Computed values

1. CaCuSnO4 in I4mm, tetragonal: PBEsol DOS within ~0.2 eV of E_F 0.106 states/eV per atom
2. V2CO in R-3m, rhombohedral, +2% (0001) biaxial strain: MACE-MPA-0 (machine-learned potential) strain energy 7.683 meV per atom, mean biaxial stress (tension positive) 5.609 GPa